Simulation summary

Formula  Space group  Case  Theory  Remark  Result
TiIrCu2  P4/mmm, no. 123  -  rMS-RPBEl  -  atomic volume 13 Å³ per atom
HfZrInAl  P4mm  on the lattice of HfTiInAl  DFT-PBEsol  doubtful  bulk resistivity × MFP, c direction 28.92 10⁻¹⁶ Ω m²
ScTaB2  Amm2, no. 38  -  DFT-r2SCAN  -  ΔHf -0.7 eV atom⁻¹
In2Al5As4Bi3  R3m  -0.8% uniaxial strain along [1-100]  DFT-r2SCAN  without LO-TO splitting  highest-frequency Γ mode without LO–TO splitting 363 cm-1